Computed values

gas-phase reaction GaF2 → GaF + F by PBE0-D3(BJ) -> Ga-L bond length in the reactant (L = leaving ligand, bound through F) 1.749 Å, summed Wiberg-Mayer bond order to the departing ligand 0.77, reciprocal of the compliance constant of the bond that breaks 382 N/m, Bader charge of the leaving ligand in the reactant -0.70 e, electronic dissociation energy to unrelaxed fragments 286 kJ/mol